Simulation summary

When an O atom (bonded to 4 In; 4.00 Å from the defect) at interstitial H (charge -1; as a hydroxyl; nearest metals In at 2.5 Å, In at 2.7 Å, In at 2.9 Å, In at 2.9 Å and In at 3.1 Å) in amorphous In2O3 is calculated with LAK on r2SCAN geometries (remark: such values missed their lab check; a learned potential made the glass; the structure isn't a minimum in HSE06; it may ionize in a larger cell; metals trap two of the electrons, and in HSE06 such forms are almost never as stable as charge +1), the ¹⁷O quadrupolar coupling constant C_Q is 2.07 MHz.
When Zr-site Os in monoclinic ZrO2 (charge +1, spin 3/2, about C1 symmetry, nucleus: O with 1 Os at 2.03 Å and 3 Zr at 2.19 to 2.35 Å, 2.03 Å from the atom with the most spin) is calculated with r2SCAN on HSE06 geometries (remark: in a test radical the isotropic part was over 25% off the all-electron value), the ¹⁷O isotropic hyperfine coupling constant is -6.40 MHz and the ¹⁷O anisotropic HFCC A_aniso (A∥ = A_iso + 2A_aniso) is 2.85 MHz.